amorphous SiO2 with 4.1 OH per nm², tricarbonyl(trimethylenemethane)ruthenium adsorbed on a full inhibitor layer of acetic acid (bound by AcOH + OH* → C2H3O2* + H2O; 3.4 per nm²), 1.45 nm² cell
functional: optB88-vdW//r²SCAN+rVV10
remark: not checked against measurements; one patch of a glass that a learned potential made; the slab has a lower form
adsorption energy for molecular (undissociated) adsorption, negative if favourable: -0.80 eV